1. CoMnTeO6 [P4_2nm]: r2SCAN+U electron effective mass 0.59 m_e
2. K(NH3)2S [C2/c]: r2SCAN+rVV10 field gradient Vzz (K) -1.71 ×10²¹ V/m², field gradient's asymmetry (K) 0.79, quadrupole coupling size (K) 2.50 MHz, highest NQR line (K) 1.37 MHz, field gradient Vzz (N) -7.32 ×10²¹ V/m², field gradient's asymmetry (N) 0.13
3. CaZrGeO5 [P-1]: r²SCAN electron effective mass 0.58 m_e
4. cupric thiocyanate [P-1]: r2SCAN+rVV10 hole mass (at 4° from the normal to the bc plane) 1.0 m_e, hole mass (at 4° from b) 2.4 m_e, hole mass (at 2° from the normal to the ab plane) 27 m_e
5. Ta2MoSe2S4 [P3m1]: r2SCAN+rVV10 formation energy -1.05 eV/atom
6. La6OsI10 [P-1]: r2SCAN+rVV10 bulk over shear modulus 1.76, longitudinal sound speed 2.36 km/s, transverse sound speed 1.34 km/s, mean sound speed 1.49 km/s, Debye temperature 128 K, minimum lattice thermal conductivity 0.23 W/(m K)
7. Ca2AgAu3Sn4 [P-4m2]: r²SCAN shear modulus 11.6 GPa, Young's modulus 33.1 GPa, Poisson ratio 0.42, density 8.61 g/cm³, hydrostatic bulk modulus 67.3 GPa, universal anisotropy index 0.57
8. bismuth nickel oxide [R3]: r2SCAN+U magnetic moment 0.20 μB/atom
9. SrSiO3 [P212121]: r²SCAN nearest neighbours (Si–O) 1.60 Å, nearest neighbours (Sr–O) 2.46 Å
10. TlScSeS [R3m]: r2SCAN+rVV10 formation energy -1.51 eV/atom
11. Mn6Ru6Ga3Ge [R-3m]: r²SCAN formation energy -0.33 eV/atom
12. SrNb2As2 [I4/mmm]: r²SCAN states at the Fermi level 0.39 per eV per atom
13. elpasolite Cs2NaLuCl6: r2SCAN+SOC valence spin splitting 0.00 meV, valence spin splitting coefficient α 0.00 eV Å, conduction split off energy 0.17 eV, conduction spin splitting 0.00 meV, conduction spin splitting coefficient α 0.00 eV Å
14. MnCr2VO6 [P1]: r2SCAN+U calculated least direct gap 0.74 eV
15. Cu2AgAu3 [P4/mmm]: r²SCAN (remark: metallic, and in good metals electrons carry most of the heat) electronic thermal conductivity by Wiedemann Franz at 300 K 240 W/(m K), bulk over shear modulus 5.15, longitudinal sound speed 3.52 km/s, transverse sound speed 1.38 km/s, mean sound speed 1.57 km/s, Debye temperature 187 K, minimum lattice thermal conductivity 0.56 W/(m K)
16. YMo2Si2C [P4/mmm]: r²SCAN mean Bader charge (Y) 1.78 e, mean Bader charge (Mo) 0.56 e, mean Bader charge (Si) -0.68 e, mean Bader charge (C) -1.55 e
17. CaTaRh2 [P4/mmm]: r²SCAN formation energy -0.53 eV/atom
18. Ho3Tm5N8 [R-3m]: r²SCAN distance to the next valence band 0.00 eV
19. C17H17BrN2 [P-1]: r2SCAN+rVV10 nearest neighbours (C–H) 1.08 Å, nearest neighbours (C–C) 1.38 Å, nearest neighbours (C–N) 1.42 Å, nearest neighbours (C–Br) 1.91 Å
20. LaCu [Cmcm]: r²SCAN volume 25.0 Å³/atom
21. PbLaPaO2 [I4mm]: r²SCAN plasma frequency 2.94 eV, rms Fermi velocity 3.09 ×10⁵ m/s, resistivity times mean free path 24.8 ×10⁻¹⁶ Ω m², lowest plasma frequency 1.17 eV, highest plasma frequency 3.51 eV, resistivity times mean free path along best axis 19.2 ×10⁻¹⁶ Ω m²
22. Y4ScIn3 [R-3m]: r²SCAN states at the Fermi level per eV per atom of its element (Y 4d) 0.84, states at the Fermi level per eV per atom of its element (Sc 3d) 1.28, states at the Fermi level per eV per atom of its element (In 5s) 0.016, states at the Fermi level per eV per atom of its element (In 5p) 0.27
23. MgFe2O5 [Cmcm]: r2SCAN+U gap slope with pressure 1.5 meV/GPa, calculated gap slope with log volume -0.21 eV, calculated least direct gap slope with log volume -0.48 eV, log moment slope with log volume 0.37, hydrostatic bulk modulus 136 GPa
24. Ba2TbSbO6 [Fm-3m]: r²SCAN formation energy -2.95 eV/atom